{"compound": "tetragonal lanthanum carbide", "method": "r2SCAN", "worst-axis resistivity scaling figure of merit ρ0 × λ [×10⁻¹⁶ Ω m²]": 14.7}
{"compound": "hexagonal Zn3PtRh2Mg3", "space_group": "P-62m, no. 189", "method": "r2SCAN", "worst-axis resistivity scaling figure of merit ρ0 × λ [×10⁻¹⁶ Ω m²]": 16.2}
{"compound": "Co4PdS8", "space_group": "C2/m", "method": "r2SCAN", "worst-axis resistivity scaling figure of merit ρ0 × λ [×10⁻¹⁶ Ω m²]": 126}
{"compound": "tetragonal Cu2Pd9Mg", "space_group": "P4/mmm, no. 123", "method": "r2SCAN", "worst-axis resistivity scaling figure of merit ρ0 × λ [×10⁻¹⁶ Ω m²]": 9.10}
{"compound": "tetragonal Ir2NbTiLa", "space_group": "I-4m2, no. 119", "method": "r2SCAN", "worst-axis resistivity scaling figure of merit ρ0 × λ [×10⁻¹⁶ Ω m²]": 32.4}
{"compound": "rhombohedral Al7Pd2La3", "space_group": "R-3m, no. 166", "method": "r2SCAN", "worst-axis resistivity scaling figure of merit ρ0 × λ [×10⁻¹⁶ Ω m²]": 23.5}
{"compound": "tetragonal Zn2Ni4Y", "space_group": "I4/mmm, no. 139", "method": "r2SCAN", "worst-axis resistivity scaling figure of merit ρ0 × λ [×10⁻¹⁶ Ω m²]": 17.0}
{"compound": "monoclinic HfYLa2P4", "space_group": "P2/m, no. 10", "method": "r2SCAN", "worst-axis resistivity scaling figure of merit ρ0 × λ [×10⁻¹⁶ Ω m²]": 27.0}